Task: estimate the r2SCAN result for a neutral missing Be atom in BeP2 in P4_12_12, #92 (Be-rich).
Answer: formation energy before relaxation 3.83 eV and Δμ_tot 2 μB

Q: What does RPA+ on HSE06's orbitals give for Si migration by the interstitial mechanism in InGaAs2 (ordered zinc-blende, charge +2) (remark: The program warned of gap_may_close)?
A: The barrier height for (0 0 1) in-plane migration is 0.73 eV.

Task: estimate the r2SCAN+rVV10 result for Ag2CdSiTe3S in Cm.
Answer: closest Si–S contact distance 2.14 Å, closest Ag–S contact distance 2.51 Å, closest Si–Te contact distance 2.52 Å and closest Cd–S contact distance 2.66 Å

Q: What does r2SCAN+rVV10 with HSE06 band edges give for a C atom occupying a Sb lattice site in CdAl4Sb4S in R3m, #160 (site 3a at 0 0 0.74, in the growth that favours it most)?
A: The defect formation energy E^f for a mid-gap Fermi level is 2.06 eV.

Task: estimate the PBE0 result for a native F interstitial in CaF2 in Fm-3m, #225.
Answer: acceptor level (0/1−) above E_v 2.36 eV

Task: estimate the r2SCAN with HSE06 band edges result for interstitial O in La2ZnPdO6 in P21/c (in equilibrium with the phases into which the crystal would decompose) (remark: further charges may be stable).
Answer: defect formation energy E^f for a mid-gap Fermi level 2.67 eV

Q: What does DD-RSH-CAM give for a missing O atom in double perovskite La2ZnPtO6 (site 4e at 0.35 0.21 0.05) (remark: further charges may be stable)?
A: The double donor level (2+/1+) above E_v is 0.87 eV, the double donor level (2+/1+) below E_c is 3.40 eV, the donor level (1+/0) above E_v is 1.67 eV and the donor level (1+/0) below E_c is 2.59 eV.

Task: estimate the HSE06 result for antisite Te on the Zn sublattice in Zn3TeSe2 in Cc, #9 (site 4a at 0.03 0.41 0.02).
Answer: double donor level (2+/1+) above E_v 0.35 eV, double donor level (2+/1+) below E_c 1.92 eV, donor level (1+/0) above E_v 0.93 eV, donor level (1+/0) below E_c 1.34 eV, acceptor level (0/1−) above E_v 1.65 eV and acceptor level (0/1−) below E_c 0.62 eV